r²SCAN on r²SCAN+rVV10 geometries predicts that a surface Mg atom (bonded to 5 O, and to F of the adsorbate; level with the adsorbate-free surface's top heavy atom; one of 2 alike) beside intact adsorbed CF2 on pristine MgO (100) facet (areal coverage of 0.71 per square nanometer) (remark: at best metastable, as a reacted form is lower) has a Mg Bader charge (ground state) of 1.69 e and a final-state Bader charge of Mg, including the core-hole charge of 2.29 e.
r2SCAN gives the Mg_Hf–N_O center in hafnium zirconate (HfZrO4) (space group Pc, no. 7) (polar orthorhombic phase, Hf and Zr in alternate (001) planes, charge -1, on the O site with 2 Hf at 2.04 to 2.14 Å and 1 Zr at 2.17 Å, atom: Mg with 6 O at 1.97 to 2.45 Å and 1 N at 2.27 Å, part of the defect) a net Bader charge on Mg in the ground state of 1.69 e.
r2SCAN predicts that Mg on Ti's site in TiAl3 (space group I4/mmm) has a QTAIM atomic charge q(Mg) of 1.58 e, a local magnetic moment on Mg of 0.0 μ_B, a relaxation volume ΔV_rel of 5.9 Å3 and a shortest Mg-Al interatomic distance of 2.76 angstrom.
r2SCAN gives magnesium on an aluminum site at an antiphase domain boundary lying on (112) in ruthenium monoaluminide (RuAl) (space group Pm-3m, no. 221) (R = 1/2[11-1], after in-plane sliding away from the ideal structure) a Bader charge on Mg at the site closest to the fault plane of 1.59 e, a shortest interatomic distance from Mg at the site adjacent to the fault plane (closest site) of 2.583 angstrom, a Bader charge of Mg far from the fault of 1.60 e, a dNN(Mg) far from the fault of 2.629 angstrom and a relaxation volume far from the fault of 3.0 Å3.
r2SCAN predicts that the Mg_Si–V_N center in β-trisilicon tetranitride (charge +1, on the N site with 3 Si at 1.73 Å, atom: Mg with 3 N at 1.90 to 1.91 Å, part of the defect) has a net Bader charge on Mg in the ground state of 1.61 e.
r²SCAN+rVV10 predicts that one Mg atom adsorbed on freestanding graphene with an SW defect (at its final position after adsorption) has an electrons lost by Mg according to Bader charge analysis of 0.96 e, a Hirshfeld magnetic moment of Mg of 0.77 μ_B, a total spin magnetic moment of 0 μ_B and a nearest-neighbor Mg–C distance of 2.43 angstrom.
r²SCAN+rVV10 predicts that single Mg atom on freestanding monolayer h-BN with one B vacancy (at its final position after adsorption) has an electrons lost by Mg according to Bader charge analysis of 1.70 e, a Hirshfeld magnetic moment of Mg of 0.02 μ_B, a total spin magnetic moment of 1 μ_B and a nearest-neighbor Mg–N distance of 1.90 angstrom.
r²SCAN on r²SCAN+rVV10 geometries predicts that a Mg atom (bonded to 5 C, and to 2 Ni and Al of the surface) of intact adsorbed MgCp2 on pristine NiAl (110) facet (areal coverage of 1.08 per square nanometer) (remark: partly dissociated, with a bond stretched by over 18%) has a Mg Bader charge (ground state) of 1.58 e, a final-state Bader charge of Mg, including the core-hole charge of 1.27 e and a number of electrons gained by the adsorbate on core-hole formation from Bader analysis, which overestimates the charge transfer of 1.22.